Simulation summary

* Sc₄Ga₃Ge (space group Pmm2), neutral Ge on the Sc site (Ge_Sc) (next to 6 Ga and 1 Ge), 32 atoms per supercell: SOGGA11 density of electronic states g(E) within roughly 0.4 eV on either side of the Fermi level 0.678 states/eV per atom
* Mn3AlB4 (space group Pmmm), Ga substituting for B (8-fold site), 1 in 16: DFT (PBEsol) cell length a 2.812 angstrom, b lattice parameter 2.992 angstrom, lattice constant c 8.172 angstrom, average of the 2 shortest interatomic distances from the doping site 1.969 angstrom, relative change in volume per atom 4.152 %
* SnSi7C8 (space group Pmm2), Ge substituting for Si (site 5 of 5), 3.57% Ge: HISS+SOC computed max. energy gap near EF 2.293 eV, computed energy separation between the highest filled and lowest empty states 2.293 eV
* In₃Se₂ (space group Fdd2), neutral Se on the In site (Se_In) (5-fold site), indium-rich, 30 atoms/cell: HSE06 hybrid DFT (remark: doubtful: it includes the strain energy of another functional's geometry) ΔEf 0.74 eV